With DD-r2SCAN, we obtain for the point defect P_O in wurtzite ZnO (P63mc) (net spin 1 μB at charge +4 and 0 μB at charge +3) (remark: it has rearranged away from the named sites; one charge is never the lowest (negative U); the same atoms are lower as another defect; an unsure charge correction; one vibration describes it poorly; such values missed their lab check) a Huang–Rhys factor for lattice relaxation after the charge-state change +3 → +4, evaluated in charge state +4 of 86, an effective phonon energy at charge +4, +4/+3 configuration coordinate of 11 meV, a Huang–Rhys factor for lattice relaxation after the charge-state change +4 → +3, evaluated in charge state +3 of 57, an effective phonon energy at charge +3, +4/+3 configuration coordinate of 18 meV and a spectral width of the emission at T = 0 K (e⁻ capture, initial q = +4) of 0.30 eV.
Calculations on cation-deficient wurtzite Zn0.67Mg0.33O with 4.17% of cation sites vacant to compensate Sc on 8.33% of cation sites (stress-free, one quasi-random Zn26Mg16Sc4O48 cell) with DFT (LDA) (remark: the same calculation in r2SCAN+rVV10 missed its lab check) yield an ordinary component of the high-frequency dielectric tensor, E ⊥ c of 3.87 and an optical dielectric constant along the c-axis of 3.99.
Calculations on SiMe2Cl2 adsorbed on bare monoclinic ZrO2(-111) (coverage 0.75 per nm², intact) with r2SCAN+rVV10 (remark: at best metastable, as a reacted form is lower in r2SCAN+rVV10) yield a Bader charge on the adsorbate (net, positive for electron loss) of 0.03 e and an adsorption-induced vacuum level shift of -0.85 eV.
Calculations on vacancy-assisted Os migration in ZrC (Fm-3m) (on C's site, paired with a vacancy of C) with RPBE on r2SCAN geometries (remark: not checked against measurements) yield an Eb(solute–vacancy), with Eb > 0 for attraction of 0.63 eV.
With DD-r2SCAN, we obtain for the point defect Ta_Ge in rutile GeO2 (P42/mnm) (net spin 0 μB at charge +1 and 1 μB at charge 0) a (1+/0) charge transition level above the VBM of 4.18 eV and a (1+/0) charge transition level below the CBM of 0.82 eV.
With one-shot HSE06 on r2SCAN+rVV10 orbitals and geometries, we obtain for the 6-cation-layer free-standing (001) slab of C2/m θ-Al2O3 (indexed on a 11.8 × 2.9 × 5.6 Å cell, 2×1 cell, with 3 HF taken up on each face per 34 Å² cell) (remark: not checked against measurements) a [E(slab + n HF) − E(bare slab) − n E(HF)]/n of -2.058 eV.
Calculations on dissociation of adsorbed AlClI into AlI* and Cl* on Al-terminated Ni2Al3(10-11) with rev-vdW-DF2 (remark: this method missed its lab check) yield an activation barrier relative to the adsorbed reactant of 0.27 eV.
With HSE06 (relaxed in HSE06), we obtain for the Cl-for-O substitution in amorphous In-Ga oxide with 3 In to every 1 Ga (at an O site originally bonded to Ga at 1.81 Å, Ga at 1.99 Å, In at 2.10 Å) (remark: a learned potential made the glass; not checked against measurements; one site in one model) a Fermi level, counted upwards from the conduction band minimum, at which the ion takes two electrons and parts into a neutral O vacancy and a distant ion (charge +1) of 0.46 eV.
With r2SCAN on r2SCAN+rVV10 geometries, we obtain for intact adsorbed HfI4 on fluorinated monoclinic HfO2(-111), with 18.3 F per nm² (coverage 0.76 per nm²) (remark: the surface is metastable, as it has a lower form; at best metastable, as a reacted form is lower; a bond of the surface opens) a vacuum level with the adsorbate relative to that of the adsorbate-free surface of 0.31 eV.
With r2SCAN+rVV10, we obtain for the ligand transfer F* + Ga(NMe2)3 → NMe2* + GaF(NMe2)2, which hands NMe2 to a top In atom (originally bonded to 3 O and 3 F) on fluorinated bixbyite In2O3(111), with 3.4 F per nm² (1.78 nm² cell) (remark: not checked against measurements; the reagent may bind far more strongly at the surface's O) an adsorption energy before reaction (negative if bound) of -3.06 eV.
With PBEsol ΔSCF on r2SCAN+rVV10 geometries, we obtain for an O atom (bonded to C and Ge, and to Cu of the surface; O-C 1.42 Å, O-Ge 2.03 Å, O-surface Cu 1.99 Å; one of 2 alike) of intact adsorbed Ge(OMe)4 on clean Cu(111) (coverage 1.14 per nm²) (remark: not checked against measurements; at best metastable, as a reacted form is lower) a core-level O 1s binding-energy shift (relative to O bonded to C and Ge in gaseous Ge(OMe)4, after adding the adsorbate-free surface's work function) of -2.51 eV.
With HSE06 on r2SCAN+rVV10 geometries, we obtain for polar orthorhombic (Pca21) Hf0.5Zr0.5O2 with Sr on 6.25% of the cation sites and compensating vacancies on 3.12% of the O sites (clamped to the polar phase's (111) plane at 0% biaxial strain, in its own lowest orientation, one quasi-random Hf15Zr15Sr2O62 cell) (remark: not checked against measurements) a HOMO energy relative to the polar Pca2_1 film, anion-aligned of 0.00 eV and a CBM position referenced to the CBM of the polar Pca21 film, using anion alignment of 0.00 eV.
With rev-vdW-DF2, we obtain for the reaction HfH(cyclo[CCHCHCHCH])Cp(NH)Cl* → HfHCp(NH)Cl* + cyclo[CCHCHCHCH]* on Hf/N-terminated HfN(100) (remark: the saddle has no imaginary mode on a rigid slab) a Hf–C distance in the transition state, breaking bond of 4.38 Å, a net adsorbate charge at the transition state from Bader analysis of -2.03 e and an E_ZPE(TS) − E_ZPE(IS) of 0.01 eV.
With r2SCAN molecular dynamics, we obtain for a struck C lattice atom in SiC (P63mc) (4H polytype, on one of the polytype's inequivalent sites, bonded to 4 Si, 192-atom cell at 0 K, kicked about 3° off [000-1], 3° from pointing at a bonded neighbour, on a line that passes 0.1 Å from the Si atom 1.9 Å ahead, one trajectory after a recoil of 97.2 eV) a potential energy relative to the perfect crystal at 271.62 fs of 42.65 eV and a potential energy relative to the perfect crystal at 404.99 fs of 33.24 eV.
With RPBE//rev-vdW-DF2, we obtain for the reaction Cu(dmap)2* → Cu(dmap)* + dmap* on Al-terminated θ-CuAl2(001) precovered with 21.9 Cu per nm² (1.83 nm² cell, dmap: 1-dimethylamino-2-propoxide) (remark: the layer has a lower arrangement that the search missed; the saddle has no imaginary mode on a rigid slab; the layer rearranges into a lower form than its reference; the layer is metastable; the clean surface was searched harder than the layer; the clean surface's value is doubtful) an ETS(covered) − ETS(clean), both relative to the gas phase of 1.02 eV.
With rev-vdW-DF2//r2SCAN+rVV10, we obtain for the reaction Sn* + DME(g) → Sn(DME)* (DME = 1,2-dimethoxyethane) at a top Sn atom (originally bonded to 5 O and 1 F) on fluorinated rutile SnO2(110) (9.3 F/nm²) (1.29 nm² cell) (remark: not checked against measurements; a state may be metastable; sensitive to the slab's thickness) an energy of reaction for ligand uptake of 0.76 eV.